- hydroxyl-terminated hexagonal La2O3(0001) with a surface OH density of 10.0 nm⁻², band of the O-H stretch of OH bonded to two La (one mode per cell) at the reacting site after the step O-H* + MoO2Cl2 → O-MoO2Cl* + HCl, cell covering 1.2 square nanometres: DFT-PBEsol (remark: not checked against measurements; one of several forms of this termination; the product may have lower forms; rough, from few k-points) total in-plane IR intensity per cell (both components added) 20 km/mol
- an intermediate of the gas-phase ligand exchange Pt(CH2CHCH2)2 + SiCl(CH3)3 → Pt(CH2CHCH2)Cl + Si(CH2CHCH2)(CH3)3, singlet, whose only reacting bonds are the old Pt-C and the new Pt-Cl: PW6B95-D3(BJ)//ωB97X-D3(BJ) (remark: not checked against measurements) 298 K enthalpy referenced to the isolated reactants 47.0 kJ/mol
- α-phase Ga2O3 (space group R-3c) with 3.12% of the Ga atoms replaced by Hf (1.3×10²¹ cm⁻³), periodic neutral impurities, r2SCAN lattice of the undoped host, spin-orbit coupling neglected: HSE06 on r2SCAN geometries (remark: not checked against measurements) free electrons per dopant 1, theoretical E_g (undoped host) 4.616 eV
- the transition state of the gas-phase ligand exchange WOF4 + SiH3N(CH3)2 → WO(N(CH3)2)F3 + SiH3F, singlet path: ωB97X-V r(Si–F) for the bond being formed 1.79 Å, Mayer bond order of the forming Si-F bond 0.64
- OsSi (Pm-3m, No. 221), freestanding 2.29-nm-thick (110)-oriented thin film, 11 atomic layers thick, [1-10] transport direction, T = 300 K: RPBE on rescaled r2SCAN geometries (remark: not checked against measurements) width-normalized ballistic conductance at ΔE_F = -0.2 eV 16.8 G₀/nm, width-normalized ballistic conductance at ΔE_F = -0.1 eV 15.2 G₀/nm, width-normalized ballistic conductance at ΔE_F = +0.1 eV 11.3 G₀/nm, width-normalized ballistic conductance at ΔE_F = +0.2 eV 12.2 G₀/nm
- initially bare α-Al2O3(1-102), after adsorbing 12.3 HF per nm², 1.22 nm² cell: r2SCAN+rVV10 (remark: a rebuilt layer, which a real surface needn't reach; from a provisional projection) average Al-O back-bond ICOHP before surface modification (bonds that stay intact, surface Al that receives 1 added F) -4.74 eV, mean ICOHP of the intact Al–O back bonds after modification, for surface Al bonded to 1 added F -5.02 eV
- zinc-blende InP (F-43m), Sb on In's site, neutral: HSE06 (partly with r2SCAN force constants) + T-matrix (remark: not checked against measurements; from a small supercell, whose images affect the defect strongly; the force constants are rough) lowest resonance frequency in phonon scattering from the phase shifts, including broad resonances 1.3 THz
- α-cristobalite SiO2(101) with 4.9 single silanols per nm², reaction O-SiH2(NHtBu)* + NH2 → O-SiH(NHtBu)* + NH3 (hydrogen abstraction by a radical; following O-H* + SiH2(NHtBu)2 → O-SiH2(NHtBu)* + tBuNH2; the grafted Si is bonded to one O of the surface), 1.63 nm² cell: r2SCAN+rVV10 energy of the slab's highest occupied state with respect to vacuum after reaction and desorption of any gaseous byproduct -4.89 eV, post-reaction slab LUMO (vs. vacuum, any volatile product removed) -2.56 eV, shift in the cell's dipole toward the vacuum after the step and purge of any gaseous product, referenced to the pre-step surface -0.04 e Å
- one extra H2O molecule (intact or dissociated into two OH groups) in amorphous In-Ga-Zn-O (In:Ga:Zn = 2:1:2), Fermi energy at the CB minimum, versus gaseous H2O: DD-PBE0 (remark: a learned potential made the glass; not checked against measurements, and a related check on crystals missed; without dispersion) σ of the two-hydroxyl formation energy over sites adjacent to voids (charge 0) 0.32 eV
- Ta2C (P-3m1, No. 164), Pd_i defect: RPBE on r2SCAN geometries (remark: not checked against measurements) solution energy of Pd relative to bulk Pd 5.54 eV
- the aqueous cleavage of the Si-H bond of SiH(SiH3)(OH)-H (a cluster model of silicon) by water, 3 further explicit waters, in pure water, associative path: LC-ωPBE-D3(BJ)/SMD//B3LYP-D4 (remark: this method missed its lab check; the change with temperature is unreliable) base-10 logarithm of the per-bond Eyring rate (s⁻¹) in neat water at 80 °C -4.3, base-10 logarithm of the per-bond Eyring rate (s⁻¹) in neat water at 160 °C -2.7
- Co_Ru in Ru(10-11) (site depth 4.4 Å): RPBE on rescaled rev-vdW-DF2 geometries (remark: the same calculation in rev-vdW-DF2 missed its lab check on pure metals; a lower magnetic state may have been missed) substitutional defect formation energy E_f (μ_Co from ferromagnetic bulk Co, μ_Ru from bulk Ru) 0.37 eV
- Si-I, nearest-neighbor Zn_Si–Ge_Si pair, μ_tot(q = 0) = 2 μB, μ_tot(q = -1) = 1 μB: HISS (remark: the spin is unsure; such values missed their lab check) E_em for electron capture at q = 0 (vertical, if radiative) 0.80 eV, optical ionization energy (vertical) for electron detrapping from charge -1 1.13 eV, vertical emission energy for radiative hole capture at charge state -1 0.28 eV, vertical absorption energy for exciting a valence band electron to the defect at charge 0 0.62 eV
- second intermediate of Si–O bond scission in SiF3–OSiH3 (SiO2 cluster model) by aqueous F⁻, 2 further explicit waters, etchant at 1 mol/L, associative path; at this point: adduct: ωB97M-V/SMD//B3LYP-D4 bond order (Wiberg) of the Si–O linkage to the departing fragment 0.56, IAO charge on the central Si atom 1.98 e, net atomic charge of the leaving O from IAO population analysis -1.03 e
- wurtzite ZnO (P63mc, No. 186), Ba_Zn defect, isotropic average, with 1e20 neutral defects per cm³: PBEsol (partly with r2SCAN force constants) + T-matrix and Boltzmann transport (remark: the same calculation in r2SCAN missed its lab check; may not be converged in the phonon mesh) phonon thermal conductivity at 300 K with the defect's mass mismatch but unchanged force constants 35.9 W/m-K, lattice thermal conductivity at 300 K with defect scattering from force-constant changes only 27.9 W/m-K
- extra O atom at an interstitial site near the amorphous HfO2/amorphous SiO2 interface, d = 5.3 Å from interface 1 into a-HfO2, bonding: 2 O (q = +2), 3 Hf (q = -2): DFT-HSE06 (remark: one site in one model) net spin polarization N↑ − N↓ in charge state +1 1 μB, nearest-neighbor distance of the O atom, to O, charge state +1 1.311 Å, IAO charge on the oxygen atom (q = +1) -0.07 e, Hirshfeld spin moment of the O atom carrying the most spin, charge state +1 0.66 μB